Simulation summary

- Co3 O8 Ti1 (P6$_3$mc): r2SCAN+U shifted to the HSE06 gap long-wavelength index of refraction 2.79, high-frequency dielectric constant 7.79, refractive index at 589 nm 3.13, optical anisotropy Δn in the long-wavelength limit 0.175, birefringence Δn at 589 nm 0.193, direct-transition absorption onset at α = 1 × 10⁴ cm⁻¹ 2.57 eV
- Cu2FeAlO4 (P-3m1): r2SCAN+U shifted to the HSE06 gap long-wavelength index of refraction 2.41, high-frequency dielectric constant 5.80, refractive index at 589 nm 2.99, optical anisotropy Δn in the long-wavelength limit 0.187, birefringence Δn at 589 nm 0.633, direct-transition absorption onset at α = 1 × 10⁴ cm⁻¹ 1.88 eV
- In1 O4 Ru1 (P2/c): r2SCAN shifted to the HSE06 gap long-wavelength index of refraction 2.61, high-frequency dielectric constant 6.80, refractive index at 589 nm 2.96, optical anisotropy Δn in the long-wavelength limit 0.150, birefringence Δn at 589 nm 0.209, direct-transition absorption onset at α = 1 × 10⁴ cm⁻¹ 2.30 eV
- LaBiO2Se (P21/m): r2SCAN shifted to the HSE06 gap long-wavelength index of refraction 2.51, high-frequency dielectric constant 6.32, refractive index at 589 nm 2.68, optical anisotropy Δn in the long-wavelength limit 0.104, birefringence Δn at 589 nm 0.117, reciprocal dispersive power 12
- La1 Mo4 O16 Rb5 (P2/m): r2SCAN shifted to the HSE06 gap long-wavelength index of refraction 1.83, high-frequency dielectric constant 3.34, refractive index at 589 nm 1.86, optical anisotropy Δn in the long-wavelength limit 0.033, birefringence Δn at 589 nm 0.035, reciprocal dispersive power 34
- Ba2 H6 Ni1 O6 (P2$_1$/c): r2SCAN+U shifted to the HSE06 gap long-wavelength index of refraction 1.73, high-frequency dielectric constant 2.99, refractive index at 589 nm 1.75, optical anisotropy Δn in the long-wavelength limit 0.008, birefringence Δn at 589 nm 0.008, reciprocal dispersive power 52
- scheelite-type NaGdW$_2$O$_8$ (I-4): r2SCAN shifted to the HSE06 gap long-wavelength index of refraction 2.01, high-frequency dielectric constant 4.06, refractive index at 589 nm 2.06, optical anisotropy Δn in the long-wavelength limit 0.046, birefringence Δn at 589 nm 0.049, reciprocal dispersive power 36
- H6 Li2 O6 Pd1 (P-3): r2SCAN+rVV10 shifted to the HSE06 gap long-wavelength index of refraction 1.96, high-frequency dielectric constant 3.84, refractive index at 589 nm 2.02, optical anisotropy Δn in the long-wavelength limit 0.005, birefringence Δn at 589 nm 0.001, reciprocal dispersive power 20
- Bi1 Mn1 O6 Sb1 Sr1 (Pc): r2SCAN+U shifted to the HSE06 gap long-wavelength index of refraction 2.12, high-frequency dielectric constant 4.49, refractive index at 589 nm 2.19, optical anisotropy Δn in the long-wavelength limit 0.043, birefringence Δn at 589 nm 0.048, reciprocal dispersive power 23
- C$_{10}$H$_6$CrO$_5$ (P-1): r2SCAN+rVV10 shifted to the HSE06 gap long-wavelength index of refraction 1.91, high-frequency dielectric constant 3.64, refractive index at 589 nm 1.99, optical anisotropy Δn in the long-wavelength limit 0.094, birefringence Δn at 589 nm 0.170, reciprocal dispersive power 13
- K2 O6 Pd1 Rh2 (C2/m): r2SCAN shifted to the HSE06 gap long-wavelength index of refraction 2.45, high-frequency dielectric constant 6.01, refractive index at 589 nm 2.83, optical anisotropy Δn in the long-wavelength limit 0.574, birefringence Δn at 589 nm 0.916, direct-transition absorption onset at α = 1 × 10⁴ cm⁻¹ 2.46 eV
- Ba1 Eu1 O6 Zr2 (P4/mmm): r2SCAN shifted to the HSE06 gap long-wavelength index of refraction 2.04, high-frequency dielectric constant 4.15, refractive index at 589 nm 2.12, optical anisotropy Δn in the long-wavelength limit 0.003, birefringence Δn at 589 nm 0.010, direct-transition absorption onset at α = 1 × 10⁴ cm⁻¹ 2.43 eV